| Crystal | Space group | Theory | Remark | Adsorption energy of O by r2SCAN [eV] |
|---|---|---|---|---|
| hexagonal Rh5Y | P6/mmm, No. 191 | r²SCAN | −0.95 eV on another face | -1.24 |